With HSE06, we obtain for t-Hf0.5Zr0.5O2 (space group P42/nmc) co-doped with 3.12% Al and 3.12% Ga on cation sites plus 1.56% compensating V_O per O site (no applied stress, one SQS realization with cell contents Hf15Zr15AlGaO63) (remark: not checked against measurements; the tetragonal cell is distorted, and is tetragonal only on average) a shortest pseudocubic lattice parameter of 5.059 angstrom, an intermediate pseudo-cubic cell parameter of 5.064 angstrom and a longest pseudocubic lattice parameter of 5.189 angstrom.
With HSE06, we obtain for t-phase Hf0.25Zr0.75O2 (space group P42/nmc) with 3.12 cation% Ge (no applied stress, one SQS realization with cell contents Zr24Hf7GeO64) (remark: not checked against measurements) a shortest pseudocubic lattice parameter of 5.066 angstrom, an intermediate pseudo-cubic cell parameter of 5.066 angstrom and a longest pseudocubic lattice parameter of 5.196 angstrom.
Calculations on Mg-doped tetragonal (P42/nmc) Hf0.5Zr0.5O2 with Mg on 6.25% of cation sites and compensating vacancies on 3.12% of O sites (lattice-matched to the polar phase's (111) plane under 0% biaxial strain, own minimum-energy orientation, cation disorder from a single Hf15Zr15Mg2O62 SQS) with LDA (remark: not checked against measurements; the tetragonal cell is distorted, and is tetragonal only on average) yield a shortest pseudocubic lattice parameter of 5.013 angstrom, an intermediate pseudo-cubic cell parameter of 5.039 angstrom and a longest pseudocubic lattice parameter of 5.077 angstrom.
With PBEsol, we obtain for tetragonal (P42/nmc) HfO2 with La on 6.25% of the cation sites and compensating vacancies on 1.56% of the O sites (clamped to the polar phase's (111) plane at -1% biaxial strain, in its own lowest orientation, one quasi-random Hf30La2O63 cell) (remark: not checked against measurements; the tetragonal cell is distorted, and is tetragonal only on average) a shortest pseudocubic lattice parameter of 5.099 angstrom, an intermediate pseudo-cubic cell parameter of 5.107 angstrom and a longest pseudocubic lattice parameter of 5.143 angstrom.
With LDA, we obtain for ZrO2:Ga,Ta (3.12 and 3.12 cat%, respectively) in the monoclinic P21/c phase (no applied stress, one SQS realization with cell contents Zr30GaTaO64) (remark: not checked against measurements) a shortest pseudocubic lattice parameter of 5.073 angstrom, an intermediate pseudo-cubic cell parameter of 5.161 angstrom and a longest pseudocubic lattice parameter of 5.239 angstrom.
Calculations on antipolar orthorhombic (Pbca) ZrO2 with Mg on 3.12% of the cation sites and compensating vacancies on 1.56% of the O sites (clamped to the polar phase's (001) plane at -3% biaxial strain, in its own lowest orientation, one quasi-random Zr31MgO63 cell) with PBEsol (remark: not checked against measurements) yield a shortest pseudocubic lattice parameter of 4.897 angstrom, an intermediate pseudo-cubic cell parameter of 5.090 angstrom and a longest pseudocubic lattice parameter of 5.291 angstrom.
With r2SCAN, we obtain for lanthanum-doped Hf0.5Zr0.5O2, monoclinic P21/c polymorph, 6.25% cation-site substitution, 1.56% of O sites vacant as compensation (lattice-matched to the polar phase's (001) plane under +3% biaxial strain, own minimum-energy orientation, cation disorder from a single Hf15Zr15La2O63 SQS) (remark: not checked against measurements) a shortest pseudocubic lattice parameter of 5.137 angstrom, an intermediate pseudo-cubic cell parameter of 5.230 angstrom and a longest pseudocubic lattice parameter of 5.457 angstrom.
Calculations on antipolar orthorhombic (Pbca) ZrO2 with Al on 6.25% of the cation sites, Ce on 3.12% of the cation sites and compensating vacancies on 1.56% of the O sites (stress-free, one quasi-random Zr29Al2CeO63 cell) with r2SCAN (remark: not checked against measurements) yield a shortest pseudocubic lattice parameter of 5.052 angstrom, an intermediate pseudo-cubic cell parameter of 5.099 angstrom and a longest pseudocubic lattice parameter of 5.243 angstrom.
Calculations on monoclinic (P21/c) Hf0.5Zr0.5O2 with S on 6.25% of the anion sites (stress-free, one quasi-random Hf16Zr16O60S4 cell) with HSE06 (remark: not checked against measurements) yield a shortest pseudocubic lattice parameter of 5.194 angstrom, an intermediate pseudo-cubic cell parameter of 5.242 angstrom and a longest pseudocubic lattice parameter of 5.283 angstrom.
With HSE06, we obtain for ZrO2:Al,Mo (12.5 and 6.25 cat%, respectively) in the monoclinic P21/c phase (no applied stress, one SQS realization with cell contents Zr26Al4Mo2O64) (remark: not checked against measurements; the monoclinic phase is strongly distorted) a shortest pseudocubic lattice parameter of 5.088 angstrom, an intermediate pseudo-cubic cell parameter of 5.096 angstrom and a longest pseudocubic lattice parameter of 5.363 angstrom.
With r2SCAN+rVV10, we obtain for antipolar orthorhombic (Pbca) Hf0.5Zr0.5O2 doped with 3.12 cat.% Ca, charge-compensated by oxygen vacancies on 1.56% of the O sites (lattice-matched to the polar phase's (111) plane under 0% biaxial strain, own minimum-energy orientation, cation disorder from a single Zr16Hf15CaO63 SQS) (remark: not checked against measurements) a shortest pseudocubic lattice parameter of 5.030 angstrom, an intermediate pseudo-cubic cell parameter of 5.088 angstrom and a longest pseudocubic lattice parameter of 5.252 angstrom.
With PBEsol, we obtain for tetragonal (P42/nmc) HfO2 with Al on 12.5% of the cation sites and compensating vacancies on 3.12% of the O sites (clamped to the polar phase's (001) plane at 0% biaxial strain, in its own lowest orientation, one quasi-random Hf28Al4O62 cell) (remark: not checked against measurements; the tetragonal cell is distorted, and is tetragonal only on average) a shortest pseudocubic lattice parameter of 4.976 angstrom, an intermediate pseudo-cubic cell parameter of 5.022 angstrom and a longest pseudocubic lattice parameter of 5.243 angstrom.
With PBEsol, we obtain for Sm-doped tetragonal (P42/nmc) Hf0.5Zr0.5O2 with Sm on 6.25% of cation sites and compensating vacancies on 1.56% of O sites (no applied stress, one SQS realization with cell contents Hf15Zr15Sm2O63) (remark: not checked against measurements; the tetragonal cell is distorted, and is tetragonal only on average) a shortest pseudocubic lattice parameter of 5.098 angstrom, an intermediate pseudo-cubic cell parameter of 5.100 angstrom and a longest pseudocubic lattice parameter of 5.165 angstrom.
Calculations on monoclinic (P21/c) ZrO2 with Y on 6.25% of the cation sites and Ta on 6.25% of the cation sites (clamped to the polar phase's (001) plane at 0% biaxial strain, in its own lowest orientation, one quasi-random Zr28Y2Ta2O64 cell) with r2SCAN+rVV10 (remark: not checked against measurements) yield a shortest pseudocubic lattice parameter of 5.069 angstrom, an intermediate pseudo-cubic cell parameter of 5.274 angstrom and a longest pseudocubic lattice parameter of 5.276 angstrom.
With PBEsol, we obtain for calcium-doped ZrO2, monoclinic P21/c polymorph, 3.12% cation-site substitution, 1.56% of O sites vacant as compensation (no applied stress, one SQS realization with cell contents Zr31CaO63) (remark: not checked against measurements) a shortest pseudocubic lattice parameter of 5.140 angstrom, an intermediate pseudo-cubic cell parameter of 5.213 angstrom and a longest pseudocubic lattice parameter of 5.307 angstrom.
With PBEsol, we obtain for antipolar orthorhombic (Pbca) Hf0.5Zr0.5O2 doped with 3.12 cat.% Mg, charge-compensated by oxygen vacancies on 1.56% of the O sites (lattice-matched to the polar phase's (001) plane under +2% biaxial strain, own minimum-energy orientation, cation disorder from a single Zr16Hf15MgO63 SQS) (remark: not checked against measurements) a shortest pseudocubic lattice parameter of 4.933 angstrom, an intermediate pseudo-cubic cell parameter of 5.134 angstrom and a longest pseudocubic lattice parameter of 5.339 angstrom.